{"formula": "hexagonal Co", "sg": "P6_3/mmc, #194", "case": "triaxial tension, σ_1 = σ_2 = σ_3", "xc": "DFT (PBEsol)", "remark": "past the first instability in PBEsol", "length of the most stretched Co–Co bond at 8% mean linear strain [Å]": 2.637, "length of the most stretched Co–Co bond at 10% mean linear strain [Å]": 2.686, "length of the most stretched Co–Co bond at 12% mean linear strain [Å]": 2.736, "length of the most stretched Co–Co bond at 14% mean linear strain [Å]": 2.786, "length of the most stretched Co–Co bond at 16% mean linear strain [Å]": 2.837, "length of the most stretched Co–Co bond at 18% mean linear strain [Å]": 2.887}